First-principles data

BaBi2O6 (P-31m), O vacancy; DD-RSH-CAM; transition level above valence band (+2/+1) 2.79 eV; transition level below conduction band (+2/+1) 1.40 eV; transition level above valence band (+1/0) 3.18 eV; transition level below conduction band (+1/0) 1.01 eV; transition level above valence band (0/-1) 3.39 eV; transition level below conduction band (0/-1) 0.80 eV
hexagonal TiS₂ (P6₃mc); HSE06; calculated layer band gap 0.79 eV